DFT results

- HfNbTa [P3m1]: HSE06 (remark: doubtful: it includes the strain energy of another functional's geometry) E_f 0.1 eV atom⁻¹
- In6NP5 [P3m1], As substituting for N, 1 in 4: LDA (remark: doubtful: it includes the strain energy of another functional's geometry) substitution energy E_sub -1.4 eV
- Ti5Ga2N3 [R-3m], neutral Ti vacancy (site 2 of 3), 40-atom cell: HSE06 electronic DOS in a window of about ±0.4 eV centered on the Fermi energy 0.341 states/eV per atom
- copper germanium selenide [Cmc21], (110) face, film thickness 11.7 Å: r²SCAN ionization potential (IP) 5.0 eV
- Cr2La3N6 [I4/mmm], (101) face, film thickness 3.7 Å: PBEsol+SOC electron work function 3.1 eV
- BaLi2SiTe4 [I-42m], (100) face, film thickness 11.2 Å: LDA ionization potential (IP) 5.6 eV
- CdHgZn3Te5 [Cm], (010) surface, 8.8 Å film: r²SCAN surface energy 0.3 J/m^2
- ZrTi3O8 [Pm]: HSE06 strong-absorption onset (α = 10 μm⁻¹) 4.698 eV, spectral reflectance at 589 nm 13.74 %, real refractive index (589 nm) 2.178, optical constant k at λ = 589 nm 0.000, real refractive index (193 nm) 2.359, optical constant k at λ = 193 nm 1.135